Simulation summary

| Crystal | Space group | Case | Theory | Remark | Result |
|---|---|---|---|---|---|
| lanthanum osmium boride (LaOs2B2) | #70 | gallium substitutional on boron (Ga(B)), substitution level 1/12 | HSE12s | - | density of states N(E) averaged over approximately E_F ± 0.4 eV 0.323 states/eV per atom |
| In4HgTe3 | P2/c | neutral In vacancy (next to 1 Hg and 5 Te), 32-atom cell | HSE12 | - | density of states N(E) averaged over approximately E_F ± 0.4 eV 0.298 states/eV per atom |
| NbPt12Al3 | P4/mmm | neutral Al vacancy (site 2 of 2), 32-atom cell | r2SCAN-L | - | density of states N(E) averaged over approximately E_F ± 0.4 eV 0.594 states/eV per atom |
| ordered Hf1.5Zr0.5N | #12 | neutral zirconium-site vacancy (V(Zr)), supercell size: 36 atoms | DFT-HSE06 | - | density of states N(E) averaged over approximately E_F ± 0.4 eV 0.470 states/eV per atom |
| barium iron niobium oxide (Ba3FeNb2O9) | #164 | molybdenum substitutional on niobium (Mo(Nb)), substitution level 1/6 | DFT-PBEsol | doubtful | density of states N(E) averaged over approximately E_F ± 0.4 eV 0.177 states/eV per atom; near-E_F spin polarization -89.34 %; net μ_spin per cell 11 Bohr magnetons; maximum atom-resolved spin moment 3.535 Bohr magnetons |
| magnesium rhodium palladium boride (MgRh2PdB) | #123 | - | OFR2 | - | density of states N(E) averaged over approximately E_F ± 0.4 eV 0.771 states/eV per atom |
| TiRh2Ni | P4/mmm | Fe substituting for Ni, 1 in 8 | SOGGA11 | - | density of states N(E) averaged over approximately E_F ± 0.4 eV 0.926 states/eV per atom; near-E_F spin polarization -0.72 %; maximum atom-resolved spin moment 2.489 Bohr magnetons |
| Ta2NbO6 | P42/mnm | Sc substituting for Nb, 1 in 4 | DFT-PBEsol | - | density of states N(E) averaged over approximately E_F ± 0.4 eV 0.329 states/eV per atom |
| layered perovskite Sr2RuO4 | #139 | yttrium substitutional on strontium (Y(Sr)), substitution level 1/10 | N12 | - | density of states N(E) averaged over approximately E_F ± 0.4 eV 0.491 states/eV per atom |
| Sc2FePt intermetallic | #225 | neutral interstitial oxygen atom (O(i)), supercell size: 32 atoms | DFT-PBEsol | doubtful | density of states N(E) averaged over approximately E_F ± 0.4 eV 0.553 states/eV per atom; near-E_F spin polarization 4.31 %; net μ_spin per cell 0.290 Bohr magnetons; maximum atom-resolved spin moment 0.531 Bohr magnetons |
| Co2Ni3Al2 intermetallic | #12 | neutral nickel-site vacancy (V(Ni)) (next to 4 Al, 5 Co and 3 Ni), supercell size: 28 atoms | DFT-PBEsol | - | density of states N(E) averaged over approximately E_F ± 0.4 eV 0.899 states/eV per atom; near-E_F spin polarization -36.92 %; net μ_spin per cell 12.27 Bohr magnetons; maximum atom-resolved spin moment 1.367 Bohr magnetons |
| Y6Zn5Al | Cmmm | neutral Al-on-Y antisite (next to 1 Al and 7 Zn), 36-atom cell | DFT-HSE06 | - | density of states N(E) averaged over approximately E_F ± 0.4 eV 0.565 states/eV per atom |
| Cr3C2 | Cmcm | Mn substituting for Cr (site 1 of 2), 1 in 18 | AM05 | - | density of states N(E) averaged over approximately E_F ± 0.4 eV 0.774 states/eV per atom |
| Cu3SbSe4 | #215 | tin substitutional on antimony (Sn(Sb)), substitution level 1/4 | TASK | - | density of states N(E) averaged over approximately E_F ± 0.4 eV 0.409 states/eV per atom |
| Hf2TlC MAX phase | - | sulfur substitutional on carbon (S(C)), 25% S substitution | rSCAN | - | density of states N(E) averaged over approximately E_F ± 0.4 eV 0.346 states/eV per atom |
| hafnium zirconium nickel silicide (Hf2ZrNi2Si3) | #12 | silver substitutional on nickel (Ag(Ni)) (site 1 of 2), substitution level 1/12 | DFT-r2SCAN | - | density of states N(E) averaged over approximately E_F ± 0.4 eV 0.471 states/eV per atom |